Simulation summary

Zn8SeTe7 (P3m1) by r²SCAN → volume 27.8 Å3/atom
2H-CuScO2 by HSE06 → calculated band-gap energy 3.70 eV; vs measured: CuScO2 (phase not stated): optical gap = 3.3 eV
BaPH (R3m) by PBEsol → calculated lowest direct band-gap energy E_dir 1.022 eV
BeZnGe2As4 (I-4) by HSE06 → highest phonon frequency at q = 0 for the cell used in the calculation 516.2 cm⁻¹, ΔH_mix relative to ZnGeAs2 (I-42d) and BeGeAs2 (I-42d) 11.77 meV per atom
Sr2IrPtCN (F222) by HISS → electronic density of states near the Fermi level (within about 0.4 eV) 0.215 states/eV per atom
orthorhombic AlGa2InSb4 (Amm2, No. 38) by r2SCAN+D4 → calculated lowest direct band-gap energy E_dir 0.401 eV
zinc-blende ZnS (F-43m), +2.25% shear strain between [110] and [001] by BLYP+D3(BJ) → low-frequency dielectric constant 8.9; vs measured: unstrained ZnS (cubic, F-43m): static permittivity = 8.37 (single crystal, 298 K)
tetragonal Rh4Zr4Zn3Mg (I4mm, No. 107) by r²SCAN → crystal density 8.274 g/cm³, average nearest-neighbor distance 2.718 Å, unit cell dimension a 4.615 Å, lattice parameter c 18.79 Å, mean Mg–neighbor distance (14 nearest neighbors) 2.898 Å, mean Zn–neighbor distance (14 nearest neighbors) 2.888 Å
hexagonal MoTa5N6 (P-62m, No. 189) by r²SCAN → E_form -1.18 eV/atom
Mg2Zn3Se5 (R3m) by PBEsol (remark: without LO-TO splitting) → highest phonon wavenumber at q = 0 (without LO–TO splitting) 325 cm⁻¹
trigonal HgCd5Se6 (P3m1, No. 156) by SOGGA11-X → calculated band-gap energy 2.72 eV
tetragonal RhTaZr2 (P4/mmm, No. 123), using the Ti2TaRh cell parameters by MS1 → electronic density of states near the Fermi level (within about 0.2 eV) 0.751 states/eV per atom, average band velocity magnitude at EF 4.719 10⁵ m/s
rhombohedral MoNbCN (R3m, No. 160) by HSE06 → bulk modulus 314 GPa
orthorhombic Ga3AlN2AsSb (Pmm2, No. 25) by r²SCAN → E_form -0.15 eV/atom
hexagonal lutetium monotelluride (LuTe) (P-6m2, No. 187) by r²SCAN → electronic density of states near the Fermi level (within about 0.2 eV) 0.985 states/eV per atom, average band velocity magnitude at EF 3.825 10⁵ m/s, Voigt–Reuss–Hill shear modulus 42.62 GPa, Young's modulus (Voigt–Reuss–Hill average) 105.7 GPa, C11 102.0 GPa, C12 41.30 GPa
trigonal silver aluminum selenide (AgAlSe2) (P3m1, No. 156), +0.75% uniaxial deformation along [1-100] by PBEsol → strain energy per atom 0.273 meV per atom, uniaxial stress (tension positive) 0.581 GPa
monoclinic Ag4Li4SeS3 (Cm, No. 8) by PBEsol → calculated band-gap energy 0.78 eV
hexagonal NiTiP (P-6m2, No. 187) by PET-OMat-S (machine-learned potential) → C44 91.64 GPa, νH 0.294, vL (polycrystal) 6.954 km s⁻¹, isotropic aggregate VS 3.756 km s⁻¹, Debye temperature derived from elastic moduli 528.0 K
tetragonal LiCsI2 (P4/nmm, No. 129) by HSE06 → calculated lowest direct band-gap energy E_dir 4.868 eV
wurtzite-derived Mg2PN3, +1% axial strain along [001] at fixed cross-section by MACE-MPA-0 (machine-learned potential) → strain energy per atom 0.736 meV per atom, uniaxial stress (tension positive) 2.150 GPa
triclinic GaAg2BSSe3 (P1, No. 1), (001) biaxial strain, ε = -1% by HSE06 → calculated lowest direct band-gap energy E_dir 2.218 eV
orthorhombic InZr5 (Cmmm, No. 65) by PBEsol → E_form -0.18 eV/atom
trigonal Zn3MgSe2Te2 (P3m1, No. 156) by HSE06 → volume 27.1 Å3/atom
monoclinic AlZnSiN3 (P2_1, No. 4) by vdW-DF-cx → calculated lowest direct band-gap energy E_dir 3.829 eV